Simulation summary

MnInO3 in R3m, No. 160; r²SCAN; calculated band gap: 0.65 eV
FeSnAs in P21, No. 4; r²SCAN+rVV10; calculated band gap: 0.00 eV
La3BiS3 in R3c, No. 161; HSE06 with spin-orbit coupling; calculated band gap: 0.64 eV
Sb2O5 in C2/c; HSE; calculated band gap: 2.40 eV; vs experimental value: Sb2O5 (phase not stated): band gap = 3.0 eV (anodic passive film on the metal)